Compound & Space group & Method & Result \\
\hline
HfNiCuAl & F$\bar{4}$3m & r2SCAN & D(E$_F$) with spin-orbit interaction 0.40 per eV per atom; atomization energy per atom with SOC 5.03 eV atom⁻¹ \\
Li$_2$AuBi & F$\bar{4}$3m & r2SCAN & D(E$_F$) with spin-orbit interaction 0.07 per eV per atom \\
ScPd$_5$Au$_2$ & Pbam & r2SCAN & D(E$_F$) with spin-orbit interaction 0.28 per eV per atom \\
Hg$_2$ReF$_6$ & P$\bar{3}$1m & r²SCAN+rVV10 & D(E$_F$) with spin-orbit interaction 0.35 per eV per atom \\
LiPa$_5$S$_8$ & C2 & r2SCAN & D(E$_F$) with spin-orbit interaction 0.97 per eV per atom \\
LaRhAu & Pmma & r2SCAN & D(E$_F$) with spin-orbit interaction 0.58 per eV per atom \\
Zr3TaN2 & Cmcm & r2SCAN & D(E$_F$) with spin-orbit interaction 0.37 per eV per atom; atomization energy per atom with SOC 6.90 eV atom⁻¹ \\
YZr$_4$Ir$_5$ & P4/mmm & r2SCAN & D(E$_F$) with spin-orbit interaction 0.71 per eV per atom; atomization energy per atom with SOC 6.70 eV atom⁻¹ \\